DFT results

compound & symmetry & system & theory & remark & isotropic hyperfine parameter a(¹¹¹Cd) [MHz] & axial hyperfine parameter b of ¹¹¹Cd (defined by A∥ = a + 2b) [MHz] \\
\hline
wurtzite GaN & P63mc, #186 & Zn incorporated on the Ga sublattice paired with Cd incorporated on the Ga sublattice (Zn_Ga–Cd_Ga), charge 0, spin 1, about C1 symmetry, nucleus: Cd with 4 N at 2.12 to 2.23 Å, part of the defect, 2.17 Å from the atom with the most spin & HSE06 & the isotropic part lacks core polarization & 397 & 20.1 \\